DFT results

| Formula | Space group | Theory | Result |
|---|---|---|---|
| Li2AgZnF6 | P1 | r²SCAN shifted to the HSE06 gap | direct-transition absorption onset at α = 1 × 10⁴ cm⁻¹ 2.96 eV; calculated absorption edge offset above Eg 0.06 eV; direct-transition absorption onset at α = 10 × 10⁴ cm⁻¹ 3.10 eV; direct optical absorption coefficient α at λ = 589 nm 0.00 per μm; ideal solar cell efficiency for a 0.5 μm thick absorber with direct absorption only 4.3 % |
| Pb4Tl3 | I4/mmm | r²SCAN | mean atoms-in-molecules (AIM) basin volume for Tl 30.7 Å3; mean atoms-in-molecules (AIM) basin volume for Pb 31.1 Å3 |
| Fe3Co3Ga2 | Pmmm | r²SCAN | Ga 4p electron count per atom (filled states) 2.7; occupied Ga 4p band center relative to the Fermi level -4.18 eV |
| Au2MgF12 | C2/c | r²SCAN | bulk modulus 29 GPa |
| C8H10ClNO3 | P-1 | r²SCAN+rVV10 | mean atoms-in-molecules (AIM) basin volume for C 9.6 Å3; mean atoms-in-molecules (AIM) basin volume for H 4.1 Å3; mean atoms-in-molecules (AIM) basin volume for O 17.8 Å3; mean atoms-in-molecules (AIM) basin volume for N 13.8 Å3; mean atoms-in-molecules (AIM) basin volume for Cl 32.0 Å3 |
| Zr-umbite (K2ZrSi3O9·H2O) | - | r²SCAN | conduction-band effective mass 0.64 m_0 |
| La2Rh2Al | Cmce | r²SCAN | mean atoms-in-molecules (AIM) basin volume for La 22.9 Å3; mean atoms-in-molecules (AIM) basin volume for Rh 26.5 Å3; mean atoms-in-molecules (AIM) basin volume for Al 13.1 Å3 |
| Ga2AuPt | Pmc21 | r²SCAN | C11 132 GPa; C12 110 GPa; C13 110 GPa; C22 181 GPa; C23 111 GPa; C33 187 GPa |
| Sc2Cu3Ga | R-3m | r²SCAN | absorption cross section per particle volume (C_abs/V) for a small sphere immersed in water, 400 to 700 nm 24 μm²/μm³; absorption cross section per particle volume (C_abs/V) for a small sphere immersed in water, 700 to 1350 nm 5.5 μm²/μm³ |
| SnZn2Rh4Ti | P4/mmm | r²SCAN | bulk modulus 202 GPa |
| Sm2Si2O7 | P-1 | r²SCAN | Sm 5d electron count per atom (filled states) 1.1; occupied Sm 5d band centre relative to the VBM -2.51 eV; Si 3p electron count per atom (filled states) 0.9; occupied Si 3p band centre relative to the VBM -3.71 eV; O 2p electron count per atom (filled states) 5.0; occupied O 2p band centre relative to the VBM -2.06 eV |
| La2RuZn16 | R3m | r²SCAN | reflectivity (450 nm) 59 %; reflectivity (550 nm) 64 %; reflectivity (633 nm) 65 %; reflectivity (650 nm) 65 % |
| Pu2Li3Br8 | P-1 | r²SCAN+rVV10 | separation of the two highest valence bands in the VBM spin channel 0.27 eV; E_VBM − E_VBM(opposite spin) 2.81 eV |
| Zn2La2O5 | Pnma | r²SCAN | C44 46.6 GPa; C55 49.6 GPa; C66 46.8 GPa |
| ThK2Se3 | C2/m | r²SCAN+rVV10 shifted to the HSE06 gap | direct-transition absorption onset at α = 1 × 10⁴ cm⁻¹ 3.65 eV; calculated absorption edge offset above Eg 0.17 eV; direct-transition absorption onset at α = 10 × 10⁴ cm⁻¹ 3.82 eV; direct optical absorption coefficient α at λ = 589 nm 0.00 per μm; ideal solar cell efficiency for a 0.5 μm thick absorber with direct absorption only 0.8 % |
| Zn2CuPdSr | Imm2 | r²SCAN | average volume per atom 19 A^3/atom |
| Ga3IrScY2Ge2 | Amm2 | r²SCAN | mean atoms-in-molecules (AIM) basin volume for Y 15.4 Å3; mean atoms-in-molecules (AIM) basin volume for Sc 11.9 Å3; mean atoms-in-molecules (AIM) basin volume for Ir 24.8 Å3; mean atoms-in-molecules (AIM) basin volume for Ga 16.7 Å3; mean atoms-in-molecules (AIM) basin volume for Ge 26.1 Å3 |
| Na2Rb2P2Se6 | C2/m | r²SCAN+rVV10 | nearest-neighbour bond length d(P–Se) 2.19 Å; nearest-neighbour bond length d(Na–Se) 2.99 Å; nearest-neighbour bond length d(Rb–Se) 3.41 Å |
| ReBr4 | C2/m | r²SCAN+rVV10 | electron density-of-states effective mass 7.8 m_0; Nc at 300 K 5.5e+20 per cm³; energy of the next same-spin conduction band above the lowest conduction band 0.02 eV; effective mass of holes 1.4 m_0; mh* (DOS) 5.0 m_0; effective density of states in the valence band at 300 K 2.8e+20 per cm³ |
| HfZrO4 | P-1 | r²SCAN | C44 91.2 GPa; C55 94.3 GPa; C66 135 GPa; C14 -0.7 GPa; C15 -47.6 GPa; C16 -4.1 GPa |
| Sn2Tm2O7 | Fd-3m | r²SCAN | mean atoms-in-molecules (AIM) basin volume for Tm 12.4 Å3; mean atoms-in-molecules (AIM) basin volume for Sn 9.9 Å3; mean atoms-in-molecules (AIM) basin volume for O 13.1 Å3 |
| UAg2KCl8 | P-1 | r²SCAN+U | hole effective mass at 11° from the b axis 2.0 m_0; hole effective mass at 14° from [101] 6.6 m_0 |
| La2MgCu3 | P-3m1 | r²SCAN | unscreened plasma frequency 2.97 eV; root-mean-square Fermi velocity 3.34 ×10⁵ m/s; resistivity–mean free path product (ρλ) 19.5 ×10⁻¹⁶ Ω m²; minimum plasma frequency 2.67 eV; maximum plasma frequency 3.51 eV; resistivity × MFP along the best axis 14.9 ×10⁻¹⁶ Ω m² |
| InCa4GeN2 | Amm2 | r²SCAN | absolute value of eQV_zz/h at the germanium nucleus 52.6 MHz; highest ν_NQR(Ge) 8.77 MHz |